First-principles data

Within r²SCAN, La5S8I15 [P1] is found to have a formation energy from the elements of -1.3 eV/atom.

ReCoO4 [Immm] was studied in r2SCAN+U+rVV10, where its formation energy from the elements equals -1.6 eV/atom.

CdRbAs [P6_3/mmc] was studied in r²SCAN, where its formation energy from the elements equals -0.5 eV/atom.

Au12K3Si4 [R3m] was studied in r²SCAN, where its formation energy from the elements equals -0.1 eV/atom.

La2SnTe3 [P-4m2] was studied in r2SCAN+rVV10, where its formation energy from the elements equals -1.5 eV/atom.

Within r2SCAN+rVV10, RbBeP [P21/m] is found to have a formation energy from the elements of -0.6 eV/atom.

Pt2TiSc [Fm-3m] was studied in PBE, where its formation energy from the elements equals -1.0 eV/atom.

Within r2SCAN+rVV10, NaC7 [Cmmm] is found to have a formation energy from the elements of 0.0 eV/atom.

Within r²SCAN, Cu2Zn3F12 [R-3] is found to have a formation energy from the elements of -2.1 eV/atom.

BiCa2F7 [Imm2] was studied in HSE06, where its formation energy from the elements equals -3.4 eV/atom.

Cu4ScB [R3m] was studied in r²SCAN, where its formation energy from the elements equals -0.1 eV/atom.

AlBaSiH [Pmn2_1] was studied in r2SCANh, where its formation energy from the elements equals -0.5 eV/atom.